DFT results

dissociation of adsorbed MoO$_{2}$NBr into adsorbed MoO$_{2}$Br and N on Mo/N-terminated β-Mo$_{2}$N(001) | rev-vdW-DF2 (remark: this method missed its lab check) | activation barrier relative to the adsorbed reactant 0.92 eV
V_O with added N near the a-SiO$_{2}$/a-InGaZnO$_{4}$ interface, 5.6 angstroms inside the SiO$_{2}$ (amorphous) from interface 1 | TASK (remark: one site in one model; one charge is only metastable; the passivant doesn't stay bonded at the defect; includes a wider rearrangement of the stack; an unsure charge correction; its depth differs with its charge; the same calculation in HSE06 missed its lab check) | defect level (+5/+4) above E$_{V}$ of a-InGaZnO$_{4}$ -0.29 eV | defect level (+5/+3) above E$_{V}$ of a-InGaZnO$_{4}$ -0.53 eV
alpha-quartz SiO$_{2}$ [P3$_{2}$21], Al$_{\mathrm{Si}}$–Zr$_{\mathrm{Si}}$ center, total magnetic moment 2 μB for q = +1 and 1 μB for q = 0, metastable configuration at q = 0 | DD-r²SCAN (remark: it has rearranged away from the named sites; the same atoms are lower as another defect; such values missed their lab check) | E$_{rel}$ (q = +1, from the q = 0 geometry) 1.76 eV | E$_{rel}$ (q = 0, from the q = +1 geometry) 2.69 eV
F on O's site in amorphous In-Zn oxide (In:Zn = 1:3) | HISS (remark: a learned potential made the glass; not checked against measurements; the sites that gave a value needn't be typical; some of the neutral vacancies are shallow in r2SCAN, and may ionise in a larger cell) | standard deviation over sites of the Fermi level, counted upwards from the conduction band minimum, at which the ion takes two electrons and parts into a neutral O vacancy and a distant ion (charge +1) 0.22 eV
bare (100) face of Si with tilted dimers in p(2×2) periodicity, one impact of a neutral 50 eV Xe atom, θ$_{i}$ = 0° from the normal, aim point 0.1 Å off the topmost Si, impact parameter b = 0.10 Å (top Si) and 1.82 Å (Si, 1.4 Å deep), T$_{slab}$ = 0 K, depth = 0 at the topmost host atom, positive downward | r²SCAN molecular dynamics (remark: one trajectory, not a mean) | projectile nearest-neighbour distance after 1.3 fs 4.15 Å | projectile nearest-neighbour distance after 8.9 fs 3.50 Å | projectile nearest-neighbour distance after 16.5 fs 2.86 Å | projectile nearest-neighbour distance after 24.2 fs 2.27 Å | projectile nearest-neighbour distance after 32.2 fs 1.85 Å | projectile nearest-neighbour distance after 34 fs 1.83 Å
monoclinic HfO2 [P21/c], Ca on Hf's site next to Nb on Hf's site, charge 0, spin 1/2, about C1 symmetry, nucleus: O with 3 Hf at 2.04 to 2.16 Å, 2.61 Å from the atom with the most spin | HSE06 hybrid DFT (remark: this charge is never the stable one) | p-projected spin magnetization within the atom's PAW sphere 0.079 electrons
lanthanum-doped tetragonal HfO$_{2}$ (space group P42/nmc) with La on 6.25% of its cation sites and compensating vacancies on 1.56% of its O sites, polar-phase (111) in-plane lattice, ε$_{∥}$ = +3%, this phase in its lowest-energy epitaxial orientation, single quasirandom Hf$_{30}$La$_{2}$O$_{63}$ supercell | r²SCAN+rVV10 (remark: this method missed its lab check; the tetragonal cell is distorted, and is tetragonal only on average) | energy relative to the polar orthorhombic Pca2_1 film -0.4 meV per formula unit
amorphous indium zinc oxide with an atomic In:Zn ratio of 1:2, Zn atom (neighbours O at 1.94, 1.97 and 2.02 Å; H at 1.68 Å; nearest metal Zn at 2.94 Å; 1.68 Å from the defect) at an O vacancy holding one H (charge +1; as H on metal; the missing O was bonded to 2 In and 2 Zn; nearest metals Zn at 1.9 Å, In at 2.3 Å, Zn at 2.6 Å, In at 2.7 Å and Zn at 3.1 Å) | r²SCAN ΔSCF (remark: not checked against measurements; a learned potential made the glass; without the cell's charged background, about 0.2 eV higher per unit of positive charge) | E$_{B}$(Zn 2p) − ⟨E$_{B}$(Zn 2p, defect-free film)⟩ 0.49 eV
hydroxylated bixbyite Y2O3(111), with 3.1 bridging OH per nm², C atom (in C5HF6O2; bonded to 3 F and C; one of 2 alike) of reacted hexafluoroacetylacetone (enol) (split into C5HF6O2 (on Y) and H (on O)), coverage 0.52 per nm² | HSE06 ΔSCF on r²SCAN+rVV10 geometries (remark: its lab check passed, but had no case like this; other products may be lower; less sure, as electrons probably drifted into a level that the hole pulls down) | C 1s BE (vs. E$_{vac}$ of the adsorbate-free surface, one-point calibration to experiment) 297.21 eV
HfB2 [P6/mmm], N migration by the interstitial mechanism | RPBE on rescaled r²SCAN geometries (remark: not checked against measurements; a lower path may have been missed) | activation energy for migration in the (001) plane neglecting zero-point energy 1.15 eV | activation energy for migration in the (001) plane including r2SCAN zero-point energy 1.14 eV
hexagonal La$_{2}$O$_{3}$, Co$_{\mathrm{La}}$ defect, spin magnetic moments of 6 and 5 μB in charge states +2 and +1, respectively | DD-r²SCAN (remark: the same atoms are lower as another defect; the spin is unsure; such values missed their lab check) | E$_{rel}$ (q = +2, from the q = +1 geometry) 1.08 eV | Huang–Rhys factor in charge state +2, starting from the geometry of charge state +1 40 | effective mode energy in charge state +2, one-dimensional +2/+1 configuration coordinate 22 meV | E$_{rel}$ (q = +1, from the q = +2 geometry) 1.20 eV | Huang–Rhys factor in charge state +1, starting from the geometry of charge state +2 41 | effective mode energy in charge state +1, one-dimensional +2/+1 configuration coordinate 25 meV
amorphous InGaZnO_x (In/Ga/Zn molar ratio 2/1/3), Zn atom (with a share of the trapped electrons; neighbours O at 1.95, 2.04 and 2.11 Å; nearest metal In at 2.71 Å; 4.38 Å from the defect) at an O vacancy holding one H (charge -1; as H on metal; the missing O was bonded to 2 In and 1 Ga; nearest metals Ga at 2.0 Å, In at 2.4 Å, In at 2.4 Å, Zn at 3.1 Å and Ga at 3.1 Å) | HSE06 ΔSCF on r²SCAN geometries (remark: not checked against measurements; a learned potential made the glass; it may ionize in a larger cell; metals trap two of the electrons, and in HSE06 such forms are almost never as stable as charge +1; includes a lasting rearrangement of the glass; without the cell's charged background, about 0.2 eV higher per unit of positive charge) | E$_{B}$(Zn 2p) − ⟨E$_{B}$(Zn 2p, defect-free film)⟩ -0.11 eV